Computed values

## Ni3Mn2NbO8 (nickel manganese niobium oxide) (C2/m, #12)
r²SCAN+U results
V/N: 11.1 Å3/atom

## AlGeSe (P63mc)
r²SCAN+rVV10 results
V/N: 24.1 Å3/atom